## ordered MoS$_{0.5}$SeTe$_{0.5}$ (space group #160), under biaxial strain of +2.4% in the (0001) plane
r2SCAN+D3(BJ) results
lowest optical phonon frequency at Γ (imaginary shown as negative): 27.98 cm^-1